Q: What does r2SCAN meta-GGA give for a dilute Cu solute in cubic Ti8C7 (space group P4332)?
A: The ΔV_rel(Cu) is 9.2 Å³ and the heat of solution at saturation minus that from the element is 0.00 eV.